DFT results

Cr2V2OF6 (Fd-3m) / r²SCAN+U / VB effective density of states at 300 K: 2.1e+21 per cm³ / ΔE to next VB (same spin): 0.00 eV / magnitude of the VBM offset between spin channels: 0.33 eV